Calculated properties

## baddeleyite (ZrO2), pair made of an O self-interstitial and a Ge-on-Zr substitution, most stable geometry for each charge state
HSE06 results
remark: not checked against measurements
formation energy relative to the unstrained crystal at -1.5% hydrostatic volume strain, defect charge 0: 144 meV
formation energy relative to the unstrained crystal at +1.5% hydrostatic volume strain, defect charge 0: -138 meV
change in defect formation energy at -2% biaxial strain in the (001) plane for charge state 0: -79 meV
change in defect formation energy at +2% biaxial strain in the (001) plane for charge state 0: -112 meV
formation energy relative to the unstrained crystal at -1% strain under [100] uniaxial stress, defect charge 0: -22 meV
formation energy relative to the unstrained crystal at +1% strain under [100] uniaxial stress, defect charge 0: 28 meV

## CsCl-type AlRu, Ga-on-Al substitution
PBEsol results
remark: not checked against measurements
ΔE_f at a hydrostatic volume change ΔV/V_0 = -1.5%: 6 meV
ΔE_f at a hydrostatic volume change ΔV/V_0 = +1.5%: -6 meV
change in defect formation energy at -2% biaxial strain in the (001) plane: 9 meV
change in defect formation energy at +2% biaxial strain in the (001) plane: -8 meV
change in defect formation energy at -1% strain under uniaxial stress along [100]: 2 meV
change in defect formation energy at +1% strain under uniaxial stress along [100]: -1 meV

## B4 ZnO, pair made of a Zn-site vacancy and a Si-on-Zn substitution, most stable geometry for each charge state
HSE06 results
remark: not checked against measurements
hydrostatic strain-induced shift in formation energy for charge state q = +1 at ΔV/V = -1.5%, with E_F at the valence band maximum: -5 meV
hydrostatic strain-induced shift in formation energy for charge state q = +1 at ΔV/V = +1.5%, with E_F at the valence band maximum: -17 meV
formation energy at -2% (001) biaxial strain relative to the unstrained crystal, charge state +1, Fermi level at the valence band maximum: 27 meV
formation energy at +2% (001) biaxial strain relative to the unstrained crystal, charge state +1, Fermi level at the valence band maximum: -124 meV
formation enthalpy change of the defect in charge state +1 with uniaxial loading along [100] to -1% strain, preferred orientation, Fermi energy at the valence-band edge: 3 meV
formation enthalpy change of the defect in charge state +1 with uniaxial loading along [100] to +1% strain, preferred orientation, Fermi energy at the valence-band edge: -21 meV

## m-HfO2, pair made of interstitial H and a N-on-O substitution, most stable geometry for each charge state
HSE06 results
remark: not checked against measurements
formation energy relative to the unstrained crystal at -1.5% hydrostatic volume strain, defect charge 0: 22 meV
formation energy relative to the unstrained crystal at +1.5% hydrostatic volume strain, defect charge 0: -33 meV
change in defect formation energy at -2% biaxial strain in the (001) plane for charge state 0: 198 meV
change in defect formation energy at +2% biaxial strain in the (001) plane for charge state 0: -161 meV
formation energy relative to the unstrained crystal at -1% strain under [100] uniaxial stress, defect charge 0: 8 meV
formation energy relative to the unstrained crystal at +1% strain under [100] uniaxial stress, defect charge 0: -11 meV